Simulation summary

Formula; Space group; Case; Functional; Remark; Result
silver bismuth sulfide; R-3m, rhombohedral; point defect S_Bi, in the growth regime where the defect forms most readily; r2SCAN with HSE06 band edges; further charges may be stable; ΔH_f (E_F = E_VBM + E_g/2) 1.07 eV
NiSb2F12; P-1; (11-1) surface, ending in 2 F over 4 F; r2SCAN+U+rVV10; -; site-projected magnetic moment of the outermost Ni atoms 1.74 μB
CaAuIn2; Cmcm, orthorhombic; dilute limit of Sn doping; r2SCAN; "it replaces In; with a chemical potential of -0.26 eV for the replaced atom"; E_sol relative to the pure solute element -0.05 eV
ordered BeGe0.5Si0.5P2; I-4, tetragonal; -; r2SCAN; -; "shortest Be–P distance 2.17 Å; shortest Si–P distance 2.26 Å; shortest Ge–P distance 2.32 Å"